First-principles data

compound & case & theory & remark & segregation energy from the film's middle (negative if favorable) [eV per Ti] \\
\hline
freestanding Hf0.5Zr0.5O2 membrane with (001) faces and 6 cation layers, derived from the antipolar orthorhombic Pbca polymorph & indexed on a 10.0 × 5.2 × 5.1 Å cell, Hf and Zr in alternate planes, bare, doped with 1 Ti for Hf per 53 Å² cell, dopants in the second cation layer & r2SCAN+rVV10 & this method missed its lab check; includes a lasting rearrangement of the host & -0.152 \\
free-standing (101) slab of tetragonal (P42/nmc) ZrO2 with 6 cation layers & indexed on a 3.6 × 3.6 × 5.2 Å cell, with 2 H2O taken up on each face, doped with 1 Ti for Zr per 45 Å² cell, dopants in the outermost cation layer & PBEsol on r2SCAN+rVV10 geometries & the same calculation in r2SCAN+rVV10 missed its lab check & -0.500 \\
a free-standing (001) film of 6 cation layers cut from antipolar orthorhombic (Pbca) HfO2 & indexed on a 10.0 × 5.2 × 5.0 Å cell, bare, doped with 1 Ti for Hf per 52 Å² cell, dopants in the second cation layer & LDA on r2SCAN+rVV10 geometries & the same calculation in r2SCAN+rVV10 missed its lab check & -0.047 \\